| Compound | Case | Method | Remark | Result |
|---|---|---|---|---|
| C2H2 adsorbed on the Mo(110) surface precovered with 10.7 × 10^14 O atoms/cm² | A = 1.12 nm² | rev-vdW-DF2 | the layer has a lower arrangement that the search missed | d(C_ads–Mo_surf), shortest 2.15 Å; internal C-H bond length of the adsorbate 1.10 Å; adsorbate C–C bond length 1.40 Å |
| 2,2,6,6-tetramethyl-3,5-heptanedione (enol) adsorbed on bare β-Mo2N(001) | intact molecule, surface coverage 0.69 nm^-2 | r2SCAN+rVV10 | the surface is metastable, as it has a lower form | length of the shortest adsorbate-to-surface C-Mo bond 2.28 Å; length of the shortest adsorbate-to-surface O-Mo bond 2.04 Å; largest Δd(C-O) on adsorption 0.170 Å; largest adsorption-induced change in C-C bond length 0.079 Å; largest Δd(O-H) on adsorption -0.025 Å |